{"formula": "rhombohedral perovskite LAO", "case": "Fe_i center", "xc": "DD-RSH-CAM", "remark": "a lower state may be missing; less sure for a partly filled d or f shell; r2SCAN misplaces the host's 4f levels; the host's gap may be too wide; this method missed its lab check", "(+2/+3) charge transition level above the VBM [eV]": 1.98, "(+2/+3) charge transition level below the CBM [eV]": 4.44, "(+1/+2) charge transition level above the VBM [eV]": 4.40, "(+1/+2) charge transition level below the CBM [eV]": 2.02, "(0/+1) charge transition level above the VBM [eV]": 5.53, "(0/+1) charge transition level below the CBM [eV]": 0.89}
{"formula": "BiSbTe3", "sg": "P2/m", "case": "Ag_Sb center, atomically ordered alloy", "xc": "r2SCAN+rVV10 with HSE06 band edges + a hydrogenic model with r2SCAN's band mass", "remark": "an unsure finite-size correction; spin-orbit coupling matters here, and is left out; less sure for a partly filled d or f shell; this method missed its lab check", "(-1/0) charge transition level above the VBM [eV]": 0.00, "(-1/0) charge transition level below the CBM [eV]": 0.60, "(-2/-1) charge transition level above the VBM [eV]": 0.00, "(-2/-1) charge transition level below the CBM [eV]": 0.60}
{"formula": "indium aluminum phosphide (InAl3P4)", "sg": "P-43m", "case": "Au_i center, atomically ordered alloy", "xc": "r2SCAN with HSE06 band edges", "remark": "a lower state may be missing; spin-orbit coupling matters here, and is left out; less sure for a partly filled d or f shell; the host's gap may be too narrow", "(0/+1) charge transition level above the VBM [eV]": 1.78, "(0/+1) charge transition level below the CBM [eV]": 0.62, "(-1/0) charge transition level above the VBM [eV]": 2.16, "(-1/0) charge transition level below the CBM [eV]": 0.24}
{"formula": "A-type lanthana", "case": "Sb_La center, total magnetic moment 0 μB for q = +2 and 1 μB for q = +1, metastable configuration at q = +2", "xc": "DD-r2SCAN", "remark": "one charge is never the lowest (negative U)", "(+1/+2) charge transition level above the VBM [eV]": 2.25, "(+1/+2) charge transition level below the CBM [eV]": 3.78}
{"formula": "4H-SiC", "sg": "P63mc", "case": "interstitial C next to interstitial C, net spin 1 μB at charge +1 and 0 μB at charge 0", "xc": "DFT-HSE06", "(0/+1) charge transition level above the VBM [eV]": 0.73, "(0/+1) charge transition level below the CBM [eV]": 2.41}
{"formula": "α-quartz SiO2", "sg": "P3221", "case": "C on O's site next to interstitial K, net spin 1 μB at charge +2 and 2 μB at charge +1, in a metastable form at charge +1", "xc": "DFT-r2SCAN", "remark": "it has rearranged away from the named sites; this method missed its lab check", "(+1/+2) charge transition level above the VBM [eV]": 0.80, "(+1/+2) charge transition level below the CBM [eV]": 5.81}
{"formula": "HZO", "sg": "P21", "case": "Sc_Hf center, atomically ordered alloy", "xc": "r2SCAN with HSE06 band edges + a polaron self-interaction correction", "remark": "less sure for a partly filled d or f shell; a charge may not be stable; the host's gap may be too narrow; this method missed its lab check", "(0/+1) charge transition level above the VBM [eV]": 0.87, "(0/+1) charge transition level below the CBM [eV]": 4.83, "(-1/0) charge transition level above the VBM [eV]": 0.91, "(-1/0) charge transition level below the CBM [eV]": 4.80}
{"formula": "monoclinic HfO2", "sg": "P21/c", "case": "N on O's site next to Nb on Hf's site, in its lowest form at each charge", "xc": "DFT-HSE06", "remark": "the pair may not be bound; its two charges lie on unlike sites or axes; not checked against measurements", "(-2/-1) charge transition level above the VBM [eV]": 4.89, "pressure coefficient of ε(-1/-2) − EV [meV/GPa]": 29, "pressure coefficient of the energy separation from the (-1/-2) level up to the CBM [meV/GPa]": -29}
{"formula": "Ni adsorbed on free-standing monolayer 1T-SnS2", "xc": "r2SCAN+rVV10", "remark": "the adatom has sunk in, nearly as a split interstitial; such values missed their lab check", "(0/+1) charge transition level above the VBM [eV]": 0.88, "(0/+1) charge transition level below the CBM [eV]": 1.08, "vacuum-referenced (+1/0) charge transition level [eV]": -6.24}
{"formula": "stibnite antimony sulfide", "case": "Au_i center", "xc": "G₀W₀@r2SCAN + r2SCAN+rVV10 relaxation energies", "remark": "a lower state may be missing; spin-orbit coupling matters here, and is left out; less sure for a partly filled d or f shell; not converged with the cell's size; not checked against measurements", "(-1/+1) charge transition level above the VBM [eV]": 1.27}
{"formula": "Si2CN4", "sg": "Aea2", "case": "Sb on C's site", "xc": "G₀W₀@r2SCAN + r2SCAN relaxation energies", "remark": "the carriers may be the host's own; a charge may not be stable; the host's gap may be too narrow; not converged with the cell's size; not checked against measurements", "(-2/-1) charge transition level above the VBM [eV]": 5.58}
{"formula": "As on W's site in free-standing monolayer 2H-WS2", "xc": "dielectric-dependent range-separated hybrid r2SCAN", "remark": "such values missed their lab check", "(-2/-1) charge transition level above the VBM [eV]": 2.96, "(-2/-1) charge transition level below the CBM [eV]": -0.03, "vacuum-referenced (-1/-2) charge transition level [eV]": -3.47}
{"formula": "Al2SbAs", "sg": "P-4m2", "case": "Cr_i center, atomically ordered alloy", "xc": "r2SCAN+rVV10 with HSE06 band edges", "remark": "a lower state may be missing; spin-orbit coupling matters here, and is left out; less sure for a partly filled d or f shell", "(+1/+2) charge transition level above the VBM [eV]": 0.35, "(+1/+2) charge transition level below the CBM [eV]": 0.98}
{"formula": "zinc(II) oxide", "case": "Li_Zn-Li_Zn pair, global-minimum configuration found for each charge state", "xc": "DD-r2SCAN", "remark": "the pair may not be bound; not checked against measurements", "(-2/-1) charge transition level above the VBM [eV]": 1.56, "pressure coefficient of ε(-1/-2) − EV [meV/GPa]": -19, "pressure coefficient of the energy separation from the (-1/-2) level up to the CBM [meV/GPa]": 34}
{"formula": "α-aluminum oxide", "sg": "R-3c", "case": "N_i center, total magnetic moment 1 μB for q = +2 and 2 μB for q = +1", "xc": "DFT-r2SCAN", "remark": "the same atoms are lower as another defect; this method missed its lab check", "(+1/+2) charge transition level above the VBM [eV]": 1.15, "(+1/+2) charge transition level below the CBM [eV]": 6.00}
{"formula": "interstitially incorporated Ga in amorphous Ga2O3", "case": "averaged over cells with only the lowest-energy site of each counted", "xc": "DFT-r2SCAN", "remark": "not checked against measurements; a learned potential made the glass; charge or spin leaves the guest in some cells; a charge between them is left out, as it didn't stay on the guest", "(+1/+3) charge transition level above the VBM [eV]": 2.04}